CCSD(T)//ωB97X-D3(BJ) gives the gas-phase ion-pair formation e⁻ + Ta(NMe2) → Ta⁻ + NMe2⁺ (rearranged) + e⁻ (remark: not checked against measurements; an atom's spin-orbit lowering may be too small) a 0 K thermochemical threshold energy of 9.32 eV.